Ti$_{3}$ON (10$\bar{1}$) (C2/m) / DFT (r2SCAN) / surface energy 1.62 J/m²
Dy$_{2}$Au$_{3}$Ga$_{5}$ (211) (Ibam) / DFT (r2SCAN) / surface energy 1.06 J/m²
Zr$_{3}$CuS (023) (Cmcm) / DFT (r2SCAN) / surface energy 1.51 J/m²
SrAu$_{2}$Bi$_{4}$ (110) (P4$_{2}$/mnm) / r2SCAN+rVV10 / surface energy 0.44 J/m²
Zr2CoCuSn2 (I-42d), (112) surface, no spin / DFT (r2SCAN) / surface energy 1.78 J/m²
Sr$_{4}$RuO$_{6}$ (12$\bar{3}$2) (R$\bar{3}$c) / DFT (r2SCAN) / surface energy 1.11 J/m²
Sc$_{3}$As$_{2}$Se (103) (Immm) / DFT (PBEsol) / surface energy 0.71 J/m²
CuNb4Se8 (P63/mmc), (0001) surface / r2SCAN+rVV10 / surface energy 0.41 J/m²
Sr$_{3}$Zn$_{4}$Ge$_{4}$ (015) (Immm) / DFT (r2SCAN) / surface energy 0.85 J/m²
ZrVSn (114) (I4/mmm) / DFT (r2SCAN) / surface energy 1.59 J/m²
Ir$_{5}$Pt (203) (P4/mmm) / DFT (r2SCAN) / surface energy 2.62 J/m²
AgInMo$_{2}$O$_{8}$ (010) (C2) / DFT (r2SCAN) / surface energy 0.24 J/m²
Ga3SiCN3 (P3m1), (10-10) surface / DFT (r2SCAN) (remark: may be polar) / surface energy 2.11 J/m²
Y$_{8}$Ni$_{8}$RuBi$_{7}$ (100) (F$\bar{4}$3m) / DFT (r2SCAN) / surface energy 1.26 J/m²
Sb(N$_{3}$)$_{3}$ (010) (P$\bar{1}$) / r2SCAN+rVV10 / surface energy 0.15 J/m²
Pb8HfZr4Ti3O24 (I4mm), (105) surface / DFT (r2SCAN) / surface energy 1.00 J/m²